Computed values

[rSCAN] WMo2HfTe8 [Pm] (remark: doubtful: it includes the strain energy of another functional's geometry): heat of formation = -0.29 eV/atom
[PBE+D3] ordered Sn₂.₅Ge₀.₅C₂ [Imm2, orthorhombic] (remark: doubtful: it includes the strain energy of another functional's geometry): heat of formation = 0.79 eV/atom
[MACE-MPA-0 (machine-learned potential)] Cu₃InO₂ [Cmme, orthorhombic]: heat of formation = -0.51 eV/atom
[rSCAN] Ge₄SiSn [P3m1, trigonal] (remark: doubtful: it includes the strain energy of another functional's geometry): heat of formation = 0.06 eV/atom
[PET-OMAD-S (machine-learned potential)] Ge₅Hf₃Sn₂ [R3m, rhombohedral]: heat of formation = 0.29 eV/atom
[SCAN] ordered Zn₀.₅Cd₀.₅O [P4/mmm, tetragonal] (remark: doubtful: it includes the strain energy of another functional's geometry): heat of formation = -1.26 eV/atom
[DFT-PBEsol] Ga₅InP₆ [P3m1, trigonal]: heat of formation = -0.35 eV/atom
[DFT (LDA)] PbZnSSe [Amm2]: heat of formation = -0.36 eV/atom
[DFT-PBEsol] TaTi2NbSi8 [Amm2]: heat of formation = -0.55 eV/atom
[DFT-PBEsol] ordered MgZr₀.₅Ti₀.₅O₃ [Amm2, orthorhombic] (remark: doubtful: it includes the strain energy of another functional's geometry): heat of formation = -2.80 eV/atom
[DFT (LDA)] LaSr [R3̄m, rhombohedral]: heat of formation = 0.16 eV/atom
[DFT-PBE] O₈P₄Zr₇ [P1̄, triclinic]: heat of formation = -2.35 eV/atom
[rev-vdW-DF2] HfSe₆Sn₂ [P3̄m1, trigonal]: heat of formation = -0.67 eV/atom
[DFT-PBE] AuCu₉Sn₂ [P3m1, trigonal]: heat of formation = 0.23 eV/atom
[r²SCAN+rVV10] Mg₂O₈Sn₃ [P6₃mc, hexagonal] (remark: doubtful: it includes the strain energy of another functional's geometry): heat of formation = -2.28 eV/atom
[r²SCAN+rVV10] AuBi₂CuSn₆ [C2, monoclinic]: heat of formation = 0.07 eV/atom